Formula  Symmetry  Method  Largest lasting magnetic moment of any d shell in the paramagnetic regime [μ_B]  max. instantaneous d moment [μ_B]
CrCu₂S₄  I4̄2m, tetragonal  PBEsol+DMFT  0.008  1.848